Simulation summary

Compound  Symmetry  System  experiment  Theory  Remark  Result
Y-Pb compound YPb3  Pm-3m, No. 221  (111) surface, film 17.0 angstroms in thickness  -  LDA (VWN)  doubtful: it includes the strain energy of another functional's geometry  specific surface energy 0.6 J/m²
TaNbSe2Te2  P-6m2  -  -  PBE+D3(BJ)  -  lattice parameter along the a axis 3.510 angstrom; c lattice constant 13.09 angstrom
Co-Al compound CoAl2  P-3m1, No. 164  (11-20) surface, film 4.1 angstroms in thickness  -  BLYP  -  magnetic moment per atom 0.3 μB/atom
Al3InSb2As2  Cmm2, No. 35  -  -  PBE  -  conduction-band effective mass 0.06 m₀
LuThAl6  P-6m2  neutral He interstitial, 24-atom cell  -  r2SCAN  -  near-Fermi-level density of states (DOS, window half-width ≈ 0.4 eV) 0.345 states/eV per atom
ordered W0.5Mo0.5Te2  P-6m2, No. 187  neutral vacant Te site (next to 3 Mo), 24 atoms per supercell, pure elements as reference  -  rev-vdW-DF2  -  E_form 2.9 eV
NaSnSb (sodium tin antimonide)  P63mc, No. 186  substitutional Se on the Sb site, 1 of 8 replaced  -  LAK  doubtful: it includes the strain energy of another functional's geometry  substitutional energy -0.4 eV
costibite cobalt sulfoantimonide  Pmn21, No. 31  (100) surface, film 5.4 angstroms in thickness  -  PBE  -  vacuum work function 4.6 eV
niobium(IV) sulfide  R-3m, No. 166  -  NbS2 (R3m): density 4.54 g/cm³  PBE+D3(BJ)  -  lattice parameter along the a axis 3.319 angstrom; c lattice constant 17.82 angstrom; density ρ 4.601 g/cm³; mean nearest-neighbor separation 2.467 angstrom; average interlayer spacing 5.940 angstrom
vacancy-ordered double perovskite Cs2PdI6  -  substitutional Pt on the Pd site, 1 of 4 replaced  -  r2SCAN  -  calculated electronic gap between occupied and empty levels 0.000 eV
Si8C7Ge  Pm, No. 6  neutral vacant Si site (site 4 of 8), 32-atom supercell  -  PBE  -  near-Fermi-level density of states (DOS, window half-width ≈ 0.4 eV) 0.133 states/eV per atom
GaAlNAs  P3m1, No. 156  (11-20) surface, film 7.2 angstroms in thickness  -  r2SCAN  -  VBM depth below vacuum 5.2 eV
Ba2PCl  R-3m  (11-20) surface, 11.4 Å film  -  HSE06@PBE  -  calculated energy gap 1.5 eV
GeSiCSn  R3m, No. 160  neutral vacant Si site, 28-atom supercell  -  LDA  -  near-Fermi-level density of states (DOS, window half-width ≈ 0.4 eV) 0.194 states/eV per atom
MnP-type PdSi  Pnma  -  formation enthalpy -57.8 kJ/mol  MACE-MPA-0 (machine-learned potential)  -  E_form -0.6 eV atom⁻¹
Sn3CGe2  P3m1  (11-20) surface, 8.1 Å film  -  LDA  doubtful: it includes the strain energy of another functional's geometry  specific surface energy 0.7 J/m²